Calculated properties

titanium nitride (Fm-3m), atomic Cu_ads on the (100) face, unreconstructed, with the step along [010], on the vicinal (501) surface with terraces 10.5 Å wide, one Cu per 8.4 Å of step, with Cu at the step, bonded to 1 N of the terrace, 1 Ti of the step's edge and 1 Ti of the terrace
functional: PBEsol
vertical distance above the unrelaxed step edge: 2.09 angstrom
in-plane offset Δx from the unrelaxed step edge in the step-down direction: -1.82 angstrom
shortest copper-nitrogen distance: 2.21 angstrom

molybdenum (Im-3m), solute element Pd at the (110)-oriented free surface, unreconstructed vicinal (5 4 -1) surface, steps along [1-11], terrace width 11.5 Å, one Pd per 8.1 Å of step length, Pd substituting for a step-edge Mo atom
functional: PBEsol
vertical distance above the unrelaxed step edge: -0.12 angstrom
in-plane offset Δx from the unrelaxed step edge in the step-down direction: -0.08 angstrom
shortest palladium-molybdenum distance: 2.61 angstrom

ruthenium (P63/mmc), solute element Co at the (0001)-oriented free surface, dense-packed B step with triangular microfacets, non-reconstructed (01-19) vicinal with an A-B-A-B step sequence and 10.5 Å mean step spacing, Co_Ru substitution at the step edge, one every 8.1 Å of step
functional: PBEsol
vertical distance above the unrelaxed step edge: -0.19 angstrom
in-plane offset Δx from the unrelaxed step edge in the step-down direction: -0.14 angstrom
shortest cobalt-ruthenium distance: 2.41 angstrom

Cu (Fm-3m), solute Ga on the (100) surface, unreconstructed, with the step along [011], on the vicinal (9 -1 1) surface with terraces 11.4 Å wide, one Ga per 7.6 Å of step, with Ga in place of a step-edge Cu atom
functional: PBEsol
vertical distance above the unrelaxed step edge: 0.01 angstrom
in-plane offset Δx from the unrelaxed step edge in the step-down direction: 0.01 angstrom
shortest gallium-copper distance: 2.51 angstrom